Simulation summary

## single Au adatom on 3% biaxially tensile-strained Ru(0001)
PBEsol results
remark: the same calculation in r2SCAN+rVV10 missed its lab check on metal adatoms
adatom adsorption energy, E_ads = E(slab+atom) − E(slab) − E(atom): -3.750 eV

## amorphous mixed oxide of indium, gallium and zinc in the atomic proportions 5:1:6, O atom (bonded to 1 In and 3 Zn; 3.55 Å from the defect) at an O vacancy (charge +2; the missing O was bonded to 3 In; nearest metals In at 2.1 Å, In at 2.3 Å, In at 2.4 Å, In at 3.0 Å and In at 3.2 Å)
LAK on r²SCAN geometries results
remark: such values missed their lab check; a learned potential made the glass
C_Q (e²qQ/h) of ¹⁷O: -2.38 MHz

## the reaction Al(CH3)2F* → Al(CH3)F* + CH3* on Rh(100)
optB88-vdW//rev-vdW-DF2 results
remark: the same calculation in rev-vdW-DF2 missed its lab check; no saddle, as the path falls straight to the products; a reactant or product has no intact minimum
Ea,app along the proposed path (gas-phase reactant as reference): -1.18 eV

## single Mn adatom on 1.5% biaxially tensile-strained W(110)
PBEsol results
remark: the same calculation in r2SCAN+rVV10 missed its lab check on metal adatoms
adatom adsorption energy, E_ads = E(slab+atom) − E(slab) − E(atom): -4.008 eV

## Si(100)-(2×1), with one H on each dimer atom, reaction Si-H* + VO(OiPr)3 → Si-VO(OiPr)2* + iPrOH (ligand exchange on a hydrogen-ended surface), 1.18 nm² cell
r²SCAN+rVV10 results
remark: crowded by its periodic images
ZPE(TS) − ZPE(adsorbed state): -0.03 eV
change in the transition-state energy on including ZPE, versus separated reactants: -0.03 eV

## interfacial N dangling bond backed by two Ga and one Al, with F added, in Si3N4 on the polar faces of Al0.25Ga0.75N, 1.0 Å into the Al0.25Ga0.75N from interface 2, the N face, (000-1), of Al0.25Ga0.75N against Si3N4
HISS results
remark: one site in one model; a lower structure may be missing; the passivant doesn't stay bonded at the defect; the defect moves or rebonds away from this site; a nearby site is lower; a lower state of another sort isn't counted; its depth differs with its charge; the same calculation in HSE06 missed its lab check
0/-1 trap level above the Al0.25Ga0.75N valence band edge: 1.83 eV

## reaction ScCp2Cl* → ScCpCl* + (Cp)* on Al/Sc-terminated Al3Sc(111) precovered with 3.4 CH3CH(CH2)CH3 per nm², 2.03 nm² cell
r²SCAN+rVV10//rev-vdW-DF2 results
remark: the same calculation in rev-vdW-DF2 missed its lab check on clean surfaces' barriers; DFT didn't follow the whole path; it binds differently on the clean surface; the clean surface's value is doubtful
ΔEa,app (covered − clean), with gas-phase reference states: 3.16 eV

## β-Mo2N, clean (001) surface, ordered monolayer of the carboxylic acid C13H26O2 (R-COOH → RCOO* + ½ H2, R = dodecyl), 3.69 molecules per nm², 2 per cell
r²SCAN+rVV10 on rev-vdW-DF2 geometries results
remark: not checked against measurements; r2SCAN+rVV10's magnetism here may be an artefact
bare-surface work function Φ0: 3.80 eV